Calculated properties

formula	symmetry	system	functional	remark	result
ordered Ba$_{0.5}$Sr$_{0.5}$Zr$_{0.5}$Ti$_{0.5}$N$_2$	P4mm	(001) surface	DFT-r2SCAN	may be polar	surface energy 0.6 J/m^2
SnY$_2$BaOS	P4/nmm	-	r2SCAN+rVV10	-	incompressibility 68 GPa
Ga$_3$Mg$_3$LiTe$_8$	Pc	-	DFT-r2SCAN	-	theoretical density 4.48 g/cc; decomposition energy ΔE$_d$ (compound minus competing phases) 12 meV/atom; E$_{coh}$ per atom 2.97 eV per atom
Cs4LaH2S2	P-3m1	-	DFT-r2SCAN	-	V/N 38 Å^3/atom
Al$_4$NiFe$_3$	P4/mmm	(102) surface	DFT-r2SCAN	-	work function φ 4.3 eV
Sn$_5$Te$_6$	C2/m	-	DFT-r2SCAN	-	magnetic moment per atom 0.0 μ_B/atom
Ba2HfNb4O9	P4/mmm	-	DFT-r2SCAN	-	surface energy of the most stable facet and termination 1.08 J/m^2; electron work function for the energetically most favorable surface orientation and termination 1.30 eV
Ni$_4$MgAs$_2$	P4$_2$/mnm	(211) surface, NSP calculation	DFT-r2SCAN	-	work function φ 4.6 eV